DFT results

According to r²SCAN+rVV10, CsAcHgTe3 (Cmcm, No. 63) has a principal component of the electric field gradient at the mercury site of -17.0 ×10²¹ V/m² and an EFG asymmetry parameter η at the Hg site of 0.34.

At the r2SCAN level, Ba2Sr2Pt (P4/mmm, No. 123) shows a principal component of the electric field gradient at the platinum site of -6.23 ×10²¹ V/m² and an EFG asymmetry parameter η at the Pt site of 0.00.